Calculated properties

With ωB97M-V//r2SCAN+rVV10, we obtain for the reaction Al* + 3 F* + 3 C2H6(g) → Al vacancy + Al(C2H5)3(g) + 3 HF(g) at a top Al atom (originally bonded to 6 F) on (01-12) surface of α-AlF3 at its hexacoordinate site (in-plane supercell area: 1.92 nm2) (remark: r2SCAN+rVV10 missed its lab check on which materials etch) an overall reaction energy per atom removed of 11.60 eV.
With RPBE//r2SCAN+rVV10, we obtain for the reaction Hf* + 4 F* + 4 Hacac(g) → Hf vacancy + Hf(acac)4(g) + 4 HF(g) at a top Hf atom (originally bonded to 6 F) on HfF4 (-111) (in-plane supercell area: 1.78 nm2) (remark: r2SCAN+rVV10 missed its lab check on which materials etch) an overall reaction energy per atom removed of 3.05 eV.